Simulation summary

Q: What does r²SCAN+rVV10 give for a surface Si atom (bonded to 4 Ni and Si, and to Cl of the adsorbate; 0.1 Å above the adsorbate-free surface's top heavy atom; one of 3 alike) beside reacted MoCl5 (split into Cl4Mo (on Ni and Si) and Cl (on Si)) on bare NiSi(010), in the setting Pnma, whose b is the shortest axis (coverage 0.89 per nm²) (remark: the thin slab distorts; the surface is metastable, as it has a lower form; other products may be lower)?
A: The shortest bond length Si-Ni is 2.27 Å, the longest bond length Si-Ni is 2.42 Å, the bond length Si-Si is 2.45 Å and the bond length Si-Cl (to the adsorbate) is 2.28 Å.